First-principles data

Formula	Symmetry	Functional	Mean density of states in a window of roughly ±0.4 eV centred on E_F [states/eV per atom]
Ti6HfCN6	R3m	HSE06 hybrid DFT	0.302
Pt3Ti5	Cmmm	vdW-DF3-opt2	1.309